First-principles data

BEEF-vdW gives neutral antisite Ru on the vanadium sublattice (site 1 of 2) in Ir3 Ru3 V2 (Pm) (32-atom supercell, elemental reference states) (remark: doubtful: it includes the strain energy of another functional's geometry) a formation enthalpy of 0.7 eV. HSE gives a neutral vacant O site (site 2 of 6) in ordered Al₂Ge₀.₅Si₀.₅O₅ (Amm2) (48-atom supercell, elemental reference states) (remark: doubtful: it includes the strain energy of another functional's geometry) a formation enthalpy of 6.9 eV. SG4 predicts that a neutral vacant Pd site (site 2 of 3) in palladium(III) oxide (Cmmm) (30-atom host supercell, Pd-rich regime) (remark: doubtful: it includes the strain energy of another functional's geometry) has a formation enthalpy of 3.1 eV. r²SCAN predicts that a neutral vacant Hf site (site 1 of 2) in Hf3 Si1 (I4/mmm) (36-atom host supercell, Hf-rich regime) has a formation enthalpy of 1.7 eV. r²SCAN predicts that a neutral W vacancy in WNi6Ga (P4/mmm) (32-atom cell, from the pure elements) has a formation enthalpy of 0.9 eV. r²SCAN gives a neutral vacant Al site (site 1 of 5) in Al5 Co2 Pt1 Ru2 (P4mm) (40-atom supercell, elemental reference states) a formation enthalpy of 2.8 eV. rev-vdW-DF2 predicts that the neutral Hf self-interstitial in Ge1 Hf3 (P1) (32-atom host supercell, Ge-rich regime) (remark: doubtful: it includes the strain energy of another functional's geometry) has a formation enthalpy of 4.7 eV. GGA-PBEsol gives a neutral vacant F site in Al1 B1 Ba1 F2 O3 (P6₃/m) (48-atom supercell, elemental reference states) a formation enthalpy of 6.4 eV. GGA-PBEsol gives a neutral La vacancy in LaCo2B2 (I4/mmm) (25-atom cell, from the pure elements) a formation enthalpy of 4.0 eV. optB86b-vdW predicts that a neutral vacant Se site (next to 2 Cd and 2 Zn) in ordered Cd₀.₇₅Zn₀.₂₅Se (Amm2) (32-atom supercell, elemental reference states) (remark: doubtful: it includes the strain energy of another functional's geometry) has a formation enthalpy of 2.8 eV. HSE predicts that a neutral vacant Hf site in C1 Hf2 Sn1 (R3̄m) (28-atom supercell, elemental reference states) (remark: doubtful: it includes the strain energy of another functional's geometry) has a formation enthalpy of 3.2 eV. GGA-PBEsol gives a neutral P interstitial in CaTiP2O8 (C2/m) (36-atom cell, from the pure elements) a formation enthalpy of 3.5 eV. HSE gives neutral antisite S on the Se sublattice in Al2 Cd1 S3 Se1 (P1) (35-atom supercell, elemental reference states) (remark: doubtful: it includes the strain energy of another functional's geometry) a formation enthalpy of -0.3 eV. GGA-PBEsol gives a neutral vacant Ca site in Ca2 Pt1 Rh3 Sn4 (P4̄m2) (30-atom supercell, elemental reference states) a formation enthalpy of 3.2 eV. PET-OMat-S (machine-learned potential) predicts that neutral antisite Hg on the Te sublattice (next to 3 Cd and 1 Hg) in ordered Cd₀.₈Hg₀.₂S₀.₆Te₀.₄ (Cm) (30-atom supercell, elemental reference states) has a formation enthalpy of 1.7 eV. SevenNet-l3i5+D3(BJ) (machine-learned potential) gives a neutral O vacancy in a sheet of CaOCl (24-atom cell, from the pure elements) a formation enthalpy of 0.9 eV. HSE predicts that the neutral Cd self-interstitial in ordered Cd₀.₅Zn₀.₅Se₀.₅Te₀.₅ (R3m) (28-atom supercell, elemental reference states) has a formation enthalpy of 1.5 eV. r²SCAN predicts that neutral antisite Hf on the Mn sublattice in Hf1 In2 Mn1 O6 (R3) (40-atom supercell, elemental reference states) (remark: doubtful) has a formation enthalpy of -2.3 eV. SevenNet-0 (machine-learned potential) gives a neutral vacant H site (12-fold site) in Ba2 Cd1 H6 (I4/mmm) (45-atom supercell, elemental reference states) a formation enthalpy of -0.2 eV. r²SCAN predicts that neutral antisite Rh on the Ge sublattice (9-fold site) in Ba1 Ge4 Rh6 (P6̄m2) (33-atom supercell, elemental reference states) has a formation enthalpy of 3.9 eV. GGA-PBEsol gives a neutral Cu vacancy (next to 12 Cu) in Cu7Al (Fm-3m) (32-atom cell, Al-rich) a formation enthalpy of 1.0 eV. DFT-LDA predicts that neutral Li at an interstitial site in ordered Mg₂Sn₀.₅Si₀.₅O₄ (P3m1) (42-atom supercell, elemental reference states) (remark: doubtful: it includes the strain energy of another functional's geometry) has a formation enthalpy of -1.1 eV. r²SCAN gives a neutral vacant Al site (site 2 of 3) in ordered In₀.₂Ga₀.₂Al₀.₆N (Imm2) (50-atom supercell, elemental reference states) a formation enthalpy of 9.2 eV. DFT-LDA predicts that neutral antisite Sb on the Pd sublattice (12-fold site) in Pd6 Sb2 Sn1 (P6̄2m) (27-atom supercell, elemental reference states) (remark: doubtful: it includes the strain energy of another functional's geometry) has a formation enthalpy of 2.1 eV. r2SCAN+rVV10 gives a neutral vacant Ga site (site 3 of 4) in As1 Ga4 In3 Sb6 (Cm) (42-atom supercell, elemental reference states) (remark: doubtful: it includes the strain energy of another functional's geometry) a formation enthalpy of 2.6 eV. SCAN+rVV10 predicts that a neutral S vacancy (next to 1 Mg and 3 Zn) in Mg3Zn3S2Te4 (Cm) (36-atom cell, from the pure elements) (remark: doubtful: it includes the strain energy of another functional's geometry) has a formation enthalpy of 4.0 eV. r²SCAN predicts that a neutral vacant O site in Cl2 O2 Pb2 Sr1 (C2/m) (28-atom supercell, elemental reference states) (remark: doubtful: it includes the strain energy of another functional's geometry) has a formation enthalpy of 4.0 eV. GGA-PBEsol gives a neutral vacant Co site in C1 Co1 Cu1 La2 (P4/mmm) (30-atom supercell, elemental reference states) a formation enthalpy of 3.2 eV. SevenNet-0 (machine-learned potential) gives neutral antisite Ta on the Na sublattice (4-fold site) in sodium tantalate (Cmcm) (40-atom supercell, elemental reference states) a formation enthalpy of 3.9 eV. GGA-PBEsol gives the neutral P self-interstitial in K1 Na2 P1 (Pmmn) (32-atom supercell, elemental reference states) a formation enthalpy of 0.4 eV. GGA-PBEsol gives a neutral vacant S site (site 1 of 2) in Ge3 P1 S4 Y8 (R3̄m) (32-atom supercell, elemental reference states) a formation enthalpy of 4.7 eV. optB88-vdW gives neutral antisite Rh on the Ge sublattice in Al6 Ge2 Rh1 (P31m) (54-atom supercell, elemental reference states) (remark: doubtful: it includes the strain energy of another functional's geometry) a formation enthalpy of -2.5 eV.